- Ni(tmeda)(C2H4)Cl adsorbed on Ni(111), tmeda: tetramethylethylenediamine: rev-vdW-DF2 (remark: some starts fell apart, so it may be short-lived) d_min(N–Ni), adsorbate N to surface Ni 2.23 Å